Computed values

KIO2F2 (Pca21), Ir substituting for I, 1 in 4 by r²SCAN -> a-axis length 7.797 angstrom, average distance from the impurity site to the 4 nearest atoms 1.901 angstrom
CdNa₂Se₄Si (I4̄2m) by HSE -> a-axis length 7.584 angstrom, c lattice constant 6.705 angstrom, calculated density 4.326 g/cm³, mean nearest-neighbor separation 2.550 angstrom, average distance from Se to the nearest atom 2.288 angstrom
Fe₄Co₂Pt₅Ni₅ intermetallic (Amm2) by r²SCAN -> a-axis length 3.742 angstrom, unit-cell parameter b 7.497 angstrom, c lattice constant 14.39 angstrom
MnWO₄ (manganese tungsten oxide) (P1̄), substitutional Cu impurity at the Mn site, 1 of 6 replaced by GGA-PBEsol -> a-axis length 4.689 angstrom, unit-cell parameter b 5.556 angstrom, c lattice constant 5.553 angstrom, average distance from the impurity site to the 6 nearest atoms 2.147 angstrom, ΔV/V (per-atom volumes) -0.325 %
NiAs-type AlP by r²SCAN -> a-axis length 3.593 angstrom, c lattice constant 5.720 angstrom
BaFeSi₃ (barium iron silicide) (I4mm) by r²SCAN -> a-axis length 4.282 angstrom, c lattice constant 10.04 angstrom
Pt₃Pd₂Zn₄ intermetallic (P3̄m1) by r²SCAN -> a-axis length 4.283 angstrom, c lattice constant 8.067 angstrom, calculated density 13.73 g/cm³, mean nearest-neighbor separation 2.563 angstrom, shortest nearest-neighbor distance 2.532 angstrom
MgCd₂Te₃ (magnesium cadmium telluride) (Cc), substitutional Ga impurity at the Cd site (site 2 of 2), 1 of 12 replaced by r²SCAN -> a-axis length 7.984 angstrom, unit-cell parameter b 13.85 angstrom, c lattice constant 8.001 angstrom, average distance from the impurity site to the 4 nearest atoms 2.801 angstrom, ΔV/V (per-atom volumes) 0.001 %
In2Ga4As5Sb (Pm) by r²SCAN -> a-axis length 7.250 angstrom, unit-cell parameter b 4.152 angstrom, c lattice constant 10.21 angstrom
MnFe5CoNi5 (P4mm) by GGA-PBEsol -> a-axis length 2.452 angstrom, c lattice constant 21.17 angstrom
SnTiO₃ (tin titanium oxide) (P1̄) by r²SCAN+rVV10 -> a-axis length 5.061 angstrom, unit-cell parameter b 5.061 angstrom, c lattice constant 7.445 angstrom
Br₅Cs₂ITh (I4mm) by HSE -> a-axis length 8.209 angstrom, c lattice constant 11.77 angstrom